{"formula": "VRe2C2", "sg": "Cmcm", "xc": "r2SCAN", "density [g/cm³]": 13.97, "energy above competing phases [meV/atom]": 367, "cohesive energy [eV/atom]": 6.92, "states at Fermi level [per eV per atom]": 0.42}
{"formula": "YbLu2Te4", "sg": "C2/m", "xc": "r2SCAN+rVV10", "density [g/cm³]": 7.46, "energy above competing phases [meV/atom]": 18, "cohesive energy [eV/atom]": 4.68, "states at Fermi level [per eV per atom]": 0.24}
{"formula": "K2FeO3", "sg": "Cmcm", "xc": "r2SCAN+U", "density [g/cm³]": 3.30}
{"formula": "Rb2NiPdF6", "sg": "P4/mmm", "xc": "r2SCAN+U", "density [g/cm³]": 5.07, "energy above competing phases [meV/atom]": 11}